At the DFT-LDA level, InSbSeTe2 [R3m] shows a Hill shear modulus of 17.45 GPa, a Hill Young's modulus EH of 46.30 GPa, a c11 of 83.88 GPa, a c12 of 35.38 GPa, a c13 of 32.72 GPa and a c33 of 48.38 GPa.

According to GFN1-xTB (tight binding), Ga2Al2SbPAs2 [Ama2] has a Hill shear modulus of 25.75 GPa, a Hill Young's modulus EH of 68.14 GPa, a Γ-point frequency of the computational cell's topmost phonon branch of 374.6 cm^-1, a ΔE relative to the Fmm2 configuration of 6.994 meV per atom, a Poisson's ratio (Voigt–Reuss–Hill average) of 0.323 and a calculated Vickers hardness (empirical relation) of 3.888 GPa.